formula, symmetry, system, method, DOS near E_F (about ±0.2 eV) [states/eV per atom], strain energy [meV/atom], σ_uniaxial (tensile > 0) [GPa]
Co3 Ga1 Sc2, "R-3m, no. 166", uniaxial [1-100] strain of -0.5%, DFT-PBEsol, 1.234, 0.229, -1.003